{"compound": "fluorinated α-Al₂O₃ (0001) surface with an F coverage of 15.3 nm⁻²", "system": "reaction Al* + F* + Al(CH3)3(g) → Al(CH3)* + AlF(CH3)2(g) at a top Al atom (originally bonded to 3 O and 3 F), A = 1.37 nm² per surface cell", "method": "rev-vdW-DF2//r2SCAN+rVV10", "remark": "not checked against measurements", "ΔE_rxn for the ligand-uptake step [eV]": 0.76}
{"compound": "SnF₄(001) surface", "system": "reaction Sn(acac)2* + F* + Hacac(g) → Sn(acac)3* + HF(g) at a top Sn atom (originally bonded to 6 F), A = 1.65 nm² per surface cell", "method": "HSE06-D3(BJ)//r2SCAN+rVV10", "remark": "not checked against measurements; a state may be metastable; crowded by its periodic images", "ΔE_rxn for the ligand-uptake step [eV]": 0.53}
{"compound": "F-terminated wurtzite ZnO(101̄0) with 11.9 F/nm²", "system": "reaction Zn* + THF(g) → Zn(THF)* at a top Zn atom (originally bonded to 4 F and 1 O), A = 1.34 nm² per surface cell", "method": "ωB97M-V//r2SCAN+rVV10", "remark": "not checked against measurements; the surface is metastable, as it has a lower form", "ΔE_rxn for the ligand-uptake step [eV]": -1.08}
{"compound": "bare hexagonal La2O3(0001)", "system": "reaction LaCl3(PMe3)* + PMe3(g) → LaCl3(PMe3)2* at a top La atom (originally bonded to 6 O), 1.20 nm² cell", "method": "ωB97M-V//r2SCAN+rVV10", "remark": "not checked against measurements; a state may be metastable; the last uptake includes an O atom's return to its site", "ΔE_rxn for the ligand-uptake step [eV]": -0.51}